Simulation summary

DD-r2SCAN gives a silicon-site vacancy in zincblende SiC (total magnetization (μB): 0 for q = 0, 1 for q = -1, metastable minimum for q = -1) (remark: the spin is unsure; may be a broken-symmetry spin state) a mass-weighted displacement ΔQ between the charge states (0/-1) of 0.71 amu^½ Å and a largest displacement of an atom between the charge states (0/-1) of 0.06 Å.
ωB97X-D3(BJ) predicts that gaseous CF2=CFCH=CH2⁺ (doublet, cation of: 1,1,2-trifluoro-1,3-butadiene) has a Hirshfeld spin population on the CH2 group of 0.35, a Hirshfeld spin population on the CH group of 0.02, a lowest Hirshfeld spin population on one C atom that bears no H of 0.17, a highest Hirshfeld spin population on one C atom that bears no H of 0.27, a lowest Hirshfeld spin population on one F atom of 0.04 and a highest Hirshfeld spin population on one F atom of 0.07.
PBEsol predicts that PtScP (Pnma, orthorhombic) (relaxed using the r2SCAN functional, b the shortest axis and c the longest) has a mean Fermi velocity of 3.78 ×10⁵ m/s.
B2GP-PLYP-D3(BJ)//ωB97X-D3(BJ) gives the gas-phase dissociative electron attachment e⁻ + MgMe(OH) → MgMe + OH⁻ (remark: not checked against measurements) a thermochemical threshold energy at 0 K of 2.98 eV.
PBEsol predicts that Si at the coincidence interface of Ru(0001) with Al-terminated α-Al2O3(0001) (areal solute density 1/0.76 nm⁻², commensurate 3:1 surface cells, θ = 30°, ε(Al2O3) = -1.6%, -1.6%) (remark: the same calculation in r2SCAN missed its lab check; an idealized interface, with no sites tried inside the Al2O3; the cell's two interfaces act on each other across the thin layer) has a Rice-Wang change in the work of separation per solute atom (negative if embrittling) (solute on the Ru fracture surface) of -0.57 eV.
r2SCAN predicts that the 13 O atoms (those within 4 Å of the defect) at an O vacancy holding one H (charge +1; as H on metal; the missing O was bonded to 1 In, 1 Ga and 2 Zn; nearest metals Ga at 1.9 Å, Zn at 2.0 Å, In at 2.5 Å, Zn at 2.6 Å and Zn at 3.3 Å) in In-Ga-Zn oxide (amorphous, 1:1:4 metal atomic ratio) (remark: not checked against measurements; a learned potential made the glass; without the cell's charged background, about 0.2 eV higher per unit of positive charge) has a mean initial-state O 1s binding-energy shift (relative to the same atoms without the defect) of 0.17 eV.
r2SCAN+rVV10 predicts that a ferroelectric o-phase (Pca21) Hf0.5Zr0.5O2 (001) layer between two grounded Mo (110) contacts (8 cation planes thick, ordered alloy, bcc Mo strained to fit the film, abrupt single-domain model, polarization counted from cubic fluorite, polarized from bottom to top, with one O vacancy between cation planes 4 and 5 from the bottom, on a site that is fourfold in the bulk, one per 79 Å², neutral cell) (remark: not checked against measurements) has a vacancy formation energy (relative to O2 at 0 K, uncorrected) of 6.56 eV, a number of electrons that the defect gives the bottom electrode's own atoms (Bader) of -0.01 and a number of electrons that the defect gives the top electrode's own atoms (Bader) of 0.00.
HSE06//r2SCAN+rVV10 predicts that a rearranged form of bare β-Ga2O3(010), after replacing 5.1 O per nm² by S (1.37 nm² slab cell) has a highest occupied level of the slab's upper half (relative to vacuum) of -7.36 eV and a lowest unoccupied level of the slab's upper half (relative to vacuum) of -3.95 eV.
ωB97M-V//PBE0-D3(BJ) predicts that gaseous Fe(C4H6)(CO)3 (C4H6: butadiene) has a ground-state spin multiplicity of 1.
r2SCAN predicts that Ir3V (Pm-3m, cubic) (remark: not checked against measurements) has a product ρλ of resistivity and mean free path (constant mean free path) of 10.7 ×10⁻¹⁶ Ω m².
LAK on r2SCAN geometries gives a Ga atom (bonded to 4 O; 3.26 Å from the defect) at an O vacancy holding two H (charge +2; as one H on metal and a hydroxyl; the missing O was bonded to 1 In, 1 Ga and 2 Zn; nearest metals Ga at 1.8 Å, Zn at 2.1 Å, In at 2.5 Å, Zn at 2.9 Å and Zn at 3.5 Å) in In-Ga-Zn oxide (amorphous, 4:2:3 metal atomic ratio) (remark: such values missed their lab check; a learned potential made the glass) a quadrupole coupling C_Q of ⁷¹Ga of 12.9 MHz.
r2SCAN + T-matrix and Boltzmann transport predicts that a lanthanum-for-gallium substitution in zincblende GaAs (F-43m, cubic) (neutral charge state, relaxed off-site La, defect density 1e20 cm^-3) (remark: this method missed its lab check; rough, as an atom is too loosely held to be harmonic) has a mean phonon-defect scattering rate (0.5 THz) of 0.19 ns⁻¹, a mean phonon-defect scattering rate (1 THz) of 120 ns⁻¹, a mean phonon-defect scattering rate (1.5 THz) of 130 ns⁻¹, a mean phonon-defect scattering rate (2 THz) of 95 ns⁻¹, a mean phonon-defect scattering rate (3 THz) of 73 ns⁻¹ and a mean phonon-defect scattering rate (4 THz) of 85 ns⁻¹.
HSE06-D3//r2SCAN+rVV10 predicts that H2O adsorbed on the clean MgO(100) surface (adsorbed as the whole molecule, 0.71 per square nanometre) has an adsorption energy (negative if bound) of -0.64 eV.
r2SCAN predicts that Pd80Si20 (amorphous) (nspin = 1) (remark: not checked against measurements; a learned potential made the glass; rough, from one cell) has a bulk modulus of 170 GPa.
r2SCAN with HSE06 band edges predicts that W on Al's site in Al7BN8 (Cm) (an ordered alloy, on the 4b site with 4 N neighbours at a mean 1.90 Å) has a zero phonon line (hole capture at charge +1) of 2.70 eV, a relaxation energy (hole capture at charge +1) of 1.07 eV, a mean phonon energy (hole capture at charge +1) of 77 meV, a lower bound on the Huang Rhys factor (hole capture at charge +1) of 13.8, a classical barrier to nonradiative capture (hole capture at charge +1) of 0.63 eV and an emission width at 300 K (hole capture at charge +1) of 0.71 eV.
RPBE-D3//r2SCAN+rVV10 predicts that atomic S adsorbed on α-cristobalite SiO2(101) with 2.4 OSiMe3 and 2.4 OH per nm² (coverage 0.61 per nm²) (remark: not checked against measurements; distant slab atoms move, so it may depend on the cell's size; one of several forms of this termination; at best metastable, as a reacted form is lower in r2SCAN+rVV10) has an adsorption energy (negative if bound) of -0.50 eV.